[ωB97M-V/C-PCM//B3LYP-D4] B-O bond-breaking reaction in wet etching of borosilicate glass (modeled as a B(OH)2-OSi(OH)3 cluster) by aqueous HF, 1 further explicit water, etchant at 1 mol/L, associative path (remark: this method missed its lab check): G_rel of the 3rd intermediate (adduct, T = 25 °C, zero at isolated reactants) = 41.8 kJ/mol, ΔG of the product complex vs. separated reactants (25 °C) = 12.7 kJ/mol
[HSE06 hybrid DFT] C in Fd-3m, O on C's site next to Sn on C's site, charge +1, spin 1/2, about Cs symmetry, nucleus: C with 4 C at 1.53 to 1.54 Å, 3.7 Å from the atom with the most spin, mean of 2 alike: ¹³C Fermi contact term a = 11.0 MHz, axial component b of the carbon-13 hyperfine tensor (A∥ = a + 2b) = 1.58 MHz, net unpaired spin inside the atomic Voronoi polyhedron = 0.011 electrons, PAW-sphere s spin population of the atom = 0.002 electrons, atomic p spin population ρp (PAW sphere) = 0.006 electrons
[PBEsol on HSE06 geometries] periclase (MgO), Mg vacancy next to a Na atom occupying a Mg lattice site, charge +1, spin 2, about C2v symmetry, nucleus: Mg with 6 O at 2.00 to 2.23 Å, 4.7 Å from the atom with the most spin, mean of 2 alike: ²⁵Mg quadrupolar coupling constant CQ = 1.88 MHz, net unpaired spin inside the atomic Voronoi polyhedron = 0.005 electrons
[HSE06 ΔSCF on r2SCAN+rVV10 geometries] α-cristobalite SiO2(101) with 4.9 single silanols per nm², N atom (in a molecule with no bond to the surface; bonded to 2 H and C; accepting an H bond from O) of intact adsorbed ethylenediamine, coverage 0.61 per nm² (remark: not checked against measurements): core-level N 1s binding-energy shift (relative to N bonded to 2 H and C in gaseous ethylenediamine, a mean over 2 such atoms) = 1.13 eV
[BEEF-vdW on rev-vdW-DF2 geometries] clean rutile SnO2(110) slab, ordered monolayer of the amine C12H27N (R-NH2 → RNH2*, R = dodecyl), 4.66 molecules per nm², 2 per cell (remark: not checked against measurements; sensitive to the slab's thickness; not every molecule is bonded to the surface): grafting energy per molecule from the vapour onto the ungrafted surface (favourable when negative) = -1.71 eV
[r2SCAN+rVV10] a-GeS2, reaction Ge-S + HBr → Ge-Br + H-S of one molecule with one Ge-S bond, at one 2.14 Å bond picked for a low product, with the attacked Ge bonded to 3 S, and the leaving S to 2 Ge at an angle of 104° to the bond, before the molecule comes (remark: a learned potential made the glass): net Bader charge of the germanium atom under attack = 1.31 e, QTAIM charge of the leaving S atom = -0.64 e
[RPBE//r2SCAN+rVV10] germanium (100)-(2×1) with a single chlorine on each dimer atom, after 6.3 Cl per nm² are replaced by fluorine, reaction Cl(surface) + HF(g) → F(surface) + HCl(g), 1.28 nm² cell (remark: r2SCAN+rVV10 missed its lab check on metals): ΔEr averaged over coverage from 0 to this value = 0.25 eV, average ΔE of reaction over the coverage range from 4.7 per nm² to the present coverage = 0.27 eV
[r2SCAN meta-GGA] wurtzite AlN in P63mc, Ga on Al's site next to Sc on Al's site, charge 0, atom: Ga with 4 N at 1.93 to 1.95 Å, part of the defect: QTAIM atomic charge of Ga in the ground state = 1.59 e
[r2SCAN meta-GGA] amorphous In-Zn oxide (In:Zn = 1:5), Zn atom (bonded to 4 O; 3.72 Å from the defect) at interstitial H (charge -1; as a hydroxyl; nearest metals Zn at 2.4 Å, Zn at 2.4 Å, Zn at 2.7 Å, Zn at 2.7 Å and Zn at 3.0 Å) (remark: not checked against measurements; a learned potential made the glass; it may ionize in a larger cell; metals trap two of the electrons, and in HSE06 such forms are almost never as stable as charge +1; includes a lasting rearrangement of the glass; without the cell's charged background, about 0.2 eV higher per unit of positive charge; with the core hole its sign may differ): Zn 1s binding energy shift without final-state effects, relative to the Zn average in the defect-free film = 0.54 eV, Zn 1s binding energy shift in the initial-state approximation, relative to the same atom without the defect = 0.07 eV
[r2SCAN meta-GGA] C on Si's site near the interface of SiO2 on the polar faces of 4H-SiC (model 3), 4.1 Å into the amorphous SiO2 from interface 1, the Si face, (0001), of 4H-SiC against SiO2, at a site bonded to 4 O, Fermi level at the VBM of 4H-SiC, against graphite and Si (remark: one site in one model; includes a wider rearrangement of the stack; not checked against measurements): E^f (q = 0) = 5.78 eV
[PBEsol on r2SCAN geometries] Mo2C in Pbcn, No. 60, Zn diffusion by exchange with a vacancy, on Mo's site, paired with a vacancy of Mo, axes a < c < b (remark: not checked against measurements): vacancy–solute binding energy, positive for attraction = 0.22 eV
[PBEsol on r2SCAN geometries] Hf in P63/mmc, No. 194, substitutional Ag (remark: not checked against measurements): heat of solution of Ag from bulk silver = 0.24 eV
[HSE06 on r2SCAN geometries] amorphous mixed oxide of indium, gallium and zinc in the atomic proportions 3:1:1, Zn atom (bonded to 4 O; 2.42 Å from the defect) at an O vacancy with one H 2.7 Å away (charge -1; as H on metal; the missing O was bonded to 4 In; the metals nearest to the vacant site are In at 1.9 Å, In at 2.3 Å, In at 2.6 Å, In at 2.7 Å and In at 2.8 Å) (remark: such values missed their lab check; a learned potential made the glass; it may ionize in a larger cell; metals trap two of the electrons, and in HSE06 such forms are almost never as stable as charge +1): C_Q (e²qQ/h) of ⁶⁷Zn = -18.4 MHz
[rev-vdW-DF2] ruthenium(0001) carrying a quarter monolayer of oxygen in hcp hollows, (2×2), band of the antisymmetric C-H stretch of CH3 bonded to C (2 modes per cell) at the reacting site after the step Pt(MeCp)Me3 → Pt(MeCp)Me2* + Me*, 1.0 nm² cell (remark: the product may have lower forms): bond length averaged over the stretching bonds = 1.102 angstrom
[r2SCAN meta-GGA] HfO2 in Pca21, No. 29, Sc atom occupying a Hf lattice site next to a N atom occupying an O lattice site, in its lowest form at each charge (remark: not checked against measurements): relaxation volume of the defect with charge +2, electron chemical potential at the VBM = 3.8 Å3, relaxation volume for q = +2, EF at the CBM = 7.4 Å3, change in formation energy per unit tensile biaxial strain in the (001) plane for charge state +2 with the Fermi level at the valence band maximum = -77 meV/%, slope of defect formation energy vs. tensile strain, uniaxial stress along [100], charge +2, Fermi level at the valence band edge = 0 meV/%
[rev-vdW-DF2] surface reaction Al(CH3CH(CH2)CH3)F2(ads) → Al(CH3CH(CH2)CH3)F(ads) + F(ads) on RuAl(110) with Al/Ru termination (remark: this method puts whole depositions too far uphill): ΔE_rxn (species adsorbed separately) = 0.54 eV